Simulation summary

Task: estimate the transition-state theory on rev-vdW-DF2//r2SCAN+rVV10 result for the ligand transfer F* + HCOOH → HCOO* + HF, which hands HCOO to a top Zr atom (originally bonded to 5 F and 3 O) on fluorinated monoclinic ZrO2(-111), with 18.0 F per nm² (1.33 nm² cell) (remark: r2SCAN+rVV10 missed its lab check on barriers; the products lie above the transition state; the starting site has a lower form; the surface is metastable, as it has a lower form).
Answer: base-10 logarithm of the forward rate per unoccupied site in s⁻¹, from the gas at 1 Torr, 150 °C 2.4, base-10 logarithm of the forward rate per unoccupied site in s⁻¹, from the gas at 1 Torr, 250 °C 2.0, base-10 logarithm of the forward rate per unoccupied site in s⁻¹, from the gas at 1 Torr, 350 °C 1.7, log10 of the surface reaction rate constant in s⁻¹ at 150 °C, from the adsorbed state 3.3, log10 of the surface reaction rate constant in s⁻¹ at 250 °C, from the adsorbed state 5.0 and log10 of the surface reaction rate constant in s⁻¹ at 350 °C, from the adsorbed state 6.1

Q: What does transition-state theory on RPBE//r2SCAN+rVV10 give for the reaction SiH2Cl2(g) → SiH2Cl* + Cl* (dissociative adsorption) at two top atoms that face each other across a trough (bare Si and bare Si) on Si(110) surface with all other surface sites capped by H (in-plane supercell area 1.25 nm²) (remark: r2SCAN+rVV10 missed its lab check on barriers; a lower path may exist)?
A: The log10 of the rate in s⁻¹ per unoccupied site for gas-phase reactant at 1 Torr crossing the barrier at 400 °C is -3.5, the log10 of the rate in s⁻¹ per unoccupied site for gas-phase reactant at 1 Torr crossing the barrier at 600 °C is -2.3, the log10 of the rate in s⁻¹ per unoccupied site for gas-phase reactant at 1 Torr crossing the barrier at 800 °C is -1.5 and the log10 of the rate in s⁻¹ per unoccupied site for gas-phase reactant at 1 Torr crossing the barrier at 1000 °C is -0.9.

Q: What does transition-state theory on HSE06-D3(BJ)//r2SCAN+rVV10 give for the reaction PH3(g) + CH3* → PH2* + CH4(g) (exchange with a surface group; the molecule's H atom bonds to the surface group's C atom, and the rest of the molecule stays on the surface) at a surface Ga atom on otherwise clean GaAs(111)A-2×2 (a neighbouring As bears H, 1.66 nm² cell) (remark: not checked against measurements)?
A: The log10 of the rate in s⁻¹ per unoccupied site for gas-phase reactant at 1 Torr crossing the barrier at 400 °C is -1.1, the log10 of the rate in s⁻¹ per unoccupied site for gas-phase reactant at 1 Torr crossing the barrier at 550 °C is -0.5, the log10 of the rate in s⁻¹ per unoccupied site for gas-phase reactant at 1 Torr crossing the barrier at 700 °C is -0.1, the log10 of the surface reaction rate constant in s⁻¹, starting from the adsorbed state, at 400 °C is 3.6, the log10 of the surface reaction rate constant in s⁻¹, starting from the adsorbed state, at 550 °C is 5.1 and the log10 of the surface reaction rate constant in s⁻¹, starting from the adsorbed state, at 700 °C is 6.1.

Q: What does transition-state theory on rev-vdW-DF2//r2SCAN+rVV10 give for the reaction O-H* + SnI4 → O-SnI3* + HI (first ligand exchange) on α-cristobalite SiO2(101) with 4.9 single silanols per nm² (1.63 nm² cell) (remark: r2SCAN+rVV10 missed its lab check on barriers)?
A: The log10 of the gas-surface reaction rate per available site (s⁻¹) at a reactant partial pressure of 1 Torr and 100 °C is -7.1, the log10 of the gas-surface reaction rate per available site (s⁻¹) at a reactant partial pressure of 1 Torr and 200 °C is -5.9, the log10 of the gas-surface reaction rate per available site (s⁻¹) at a reactant partial pressure of 1 Torr and 300 °C is -5.1, the log10 of the gas-surface reaction rate per available site (s⁻¹) at a reactant partial pressure of 1 Torr and 400 °C is -4.5, the base-10 logarithm of the forward reaction rate constant (s⁻¹) from the adsorbed complex at 100 °C is -2.3 and the base-10 logarithm of the forward reaction rate constant (s⁻¹) from the adsorbed complex at 200 °C is 0.6.

Q: What does transition-state theory on r2SCAN+rVV10 give for the reaction N-SiHCl2* + N → N-SiCl2* + NH (hydrogen abstraction by a radical; following N-H* + SiHCl3 → N-SiHCl2* + HCl; the grafted Si is bonded to one NH of the surface) on β-Si₃N₄(0001) functionalized with 6.0 NH₂ and 6.0 NH per square nanometer (A_cell = 1.50 nm²) (remark: not checked against measurements)?
A: The log10 of the gas-surface reaction rate per available site (s⁻¹) at a reactant partial pressure of 1 Torr and 100 °C is 2.1, the log10 of the gas-surface reaction rate per available site (s⁻¹) at a reactant partial pressure of 1 Torr and 200 °C is 2.7, the log10 of the gas-surface reaction rate per available site (s⁻¹) at a reactant partial pressure of 1 Torr and 300 °C is 3.1, the log10 of the gas-surface reaction rate per available site (s⁻¹) at a reactant partial pressure of 1 Torr and 400 °C is 3.4 and the base-10 logarithm of the forward reaction rate constant (s⁻¹) from the adsorbed complex at 100 °C is 8.2.

Task: estimate the transition-state theory on RPBE//r2SCAN+rVV10 result for the reaction O-H* + SnCl4 → O-SnCl3* + HCl (first ligand exchange) on bixbyite In₂O₃(111) ALD starting surface with 3.4 bridging hydroxyls (OH) per nm² (in-plane supercell area 1.78 nm²) (remark: r2SCAN+rVV10 missed its lab check on barriers; a lower path may exist).
Answer: log10 of the rate in s⁻¹ per unoccupied site for gas-phase reactant at 1 Torr crossing the barrier at 400 °C -6.3, log10 of the surface reaction rate constant in s⁻¹, starting from the adsorbed state, at 100 °C -1.2 and log10 of the surface reaction rate constant in s⁻¹, starting from the adsorbed state, at 200 °C 1.9

Task: estimate the transition-state theory on rev-vdW-DF2//r2SCAN+rVV10 result for the reaction N2H4 → NHNH2* + H* (dissociative adsorption) on clean (110) surface of InP (in-plane supercell area 1.47 nm²) (remark: r2SCAN+rVV10 missed its lab check on barriers).
Answer: log10 of the rate in s⁻¹ per unoccupied site for gas-phase reactant at 1 Torr crossing the barrier at 300 °C -0.7, log10 of the rate in s⁻¹ per unoccupied site for gas-phase reactant at 1 Torr crossing the barrier at 400 °C -0.4, log10 of the surface reaction rate constant in s⁻¹, starting from the adsorbed state, at 100 °C -5.7, log10 of the surface reaction rate constant in s⁻¹, starting from the adsorbed state, at 200 °C -2.1, log10 of the surface reaction rate constant in s⁻¹, starting from the adsorbed state, at 300 °C 0.4 and log10 of the surface reaction rate constant in s⁻¹, starting from the adsorbed state, at 400 °C 2.1

Q: What does transition-state theory on rev-vdW-DF2//r2SCAN+rVV10 give for the reaction H2O(g) → OH* + H* (dissociative adsorption; OH goes to the Ge atom and H to the Sn atom) at the two atoms of one dimer (bare Ge and bare Sn) on clean Ge(001)-2×1 (2.56 nm² cell) (remark: r2SCAN+rVV10 missed its lab check on barriers)?
A: The log10 of the rate in s⁻¹ per unoccupied site for gas-phase reactant at 1 Torr crossing the barrier at 300 °C is -3.3, the log10 of the rate in s⁻¹ per unoccupied site for gas-phase reactant at 1 Torr crossing the barrier at 400 °C is -2.5, the log10 of the rate in s⁻¹ per unoccupied site for gas-phase reactant at 1 Torr crossing the barrier at 500 °C is -1.8, the log10 of the surface reaction rate constant in s⁻¹, starting from the adsorbed state, at 300 °C is 2.9, the log10 of the surface reaction rate constant in s⁻¹, starting from the adsorbed state, at 400 °C is 4.3 and the log10 of the surface reaction rate constant in s⁻¹, starting from the adsorbed state, at 500 °C is 5.3.

Task: estimate the transition-state theory on RPBE//r2SCAN+rVV10 result for the reaction O-H* + GeBr4 → O-GeBr3* + HBr (first ligand exchange) on monoclinic HfO₂(1̄11) hydroxylated to 2.3 terminal OH/nm² and 2.3 bridging OH/nm² (A_cell = 1.31 nm²) (remark: r2SCAN+rVV10 missed its lab check on barriers; other bonds change too).
Answer: log10 of the gas-surface reaction rate per available site (s⁻¹) at a reactant partial pressure of 1 Torr and 200 °C -9.6, log10 of the gas-surface reaction rate per available site (s⁻¹) at a reactant partial pressure of 1 Torr and 300 °C -7.9 and log10 of the gas-surface reaction rate per available site (s⁻¹) at a reactant partial pressure of 1 Torr and 400 °C -6.7

Task: estimate the transition-state theory on HSE06-D3(BJ)//r2SCAN+rVV10 result for the etch step (*Ge)SiHCl2 + HF(g) → *GeH + SiHCl2F(g) (HF breaking the last Si-Ge back bond) on Ge(111):H (1 H per top Ge) (A_cell = 1.25 nm²) (remark: r2SCAN+rVV10 missed its lab check on barriers).
Answer: log10 of the forward rate per vacant site (s⁻¹) from the gas at a reactant partial pressure of 1 Torr and 25 °C -20.7, log10 of the forward rate per vacant site (s⁻¹) from the gas at a reactant partial pressure of 1 Torr and 250 °C -10.6, log10 of the forward rate per vacant site (s⁻¹) from the gas at a reactant partial pressure of 1 Torr and 600 °C -5.2, log10 k (k in s⁻¹, reaction from the adsorbed state, 25 °C) -14.4 and log10 k (k in s⁻¹, reaction from the adsorbed state, 250 °C) -3.3

Q: What does transition-state theory on HSE06-D3(BJ)//r2SCAN+rVV10 give for the etch step CF4(g) → CF3 (on 1 C) + F (on 1 C) (CF4 breaking its C-F bond) on bare diamond(100), with symmetric dimers (2×1) (1.01 nm² cell) (remark: not checked against measurements; r2SCAN+rVV10's magnetism here may be an artefact)?
A: The log10 of the forward rate per vacant site (s⁻¹) from the gas at a reactant partial pressure of 1 Torr and 25 °C is -33.8, the log10 of the forward rate per vacant site (s⁻¹) from the gas at a reactant partial pressure of 1 Torr and 250 °C is -17.8, the log10 of the forward rate per vacant site (s⁻¹) from the gas at a reactant partial pressure of 1 Torr and 600 °C is -9.1 and the log10 k (k in s⁻¹, reaction from the adsorbed state, 25 °C) is -25.3.

Task: estimate the transition-state theory on r2SCAN+rVV10 result for the reaction O-TiF3* + H2O → O-TiF2(OH)* + HF (co-reactant's ligand exchange; following O-H* + TiF4 → O-TiF3* + HF; the grafted Ti is bonded to one O and one OH of the surface) on anatase TiO₂(001) surface hydroxylated with 4.7 singly coordinated (terminal) OH per nm² (in-plane supercell area 1.28 nm²) (remark: this method missed its lab check on barriers; the products lie above the transition state).
Answer: log10 of the rate in s⁻¹ per unoccupied site for gas-phase reactant at 1 Torr crossing the barrier at 100 °C 0.6, log10 of the rate in s⁻¹ per unoccupied site for gas-phase reactant at 1 Torr crossing the barrier at 200 °C 0.8, log10 of the rate in s⁻¹ per unoccupied site for gas-phase reactant at 1 Torr crossing the barrier at 300 °C 0.9, log10 of the rate in s⁻¹ per unoccupied site for gas-phase reactant at 1 Torr crossing the barrier at 400 °C 1.0, log10 of the surface reaction rate constant in s⁻¹, starting from the adsorbed state, at 100 °C 2.2 and log10 of the surface reaction rate constant in s⁻¹, starting from the adsorbed state, at 200 °C 4.2